- VFeSb in P63/mmc, hexagonal, ε_[1-100] = +1.5%, uniaxial: hybrid DFT (HSE06) (remark: doubtful) spin polarization near the Fermi level -15.01 %, largest single-site spin moment (m_max) 2.513 μB
- Ag2AuCu in P4/mmm, tetragonal: r2SCAN+D3(BJ) calculated band gap Eg 0.00 eV